Calculated properties

PNS [I212121] / r2SCAN meta-GGA / static dielectric constant: 8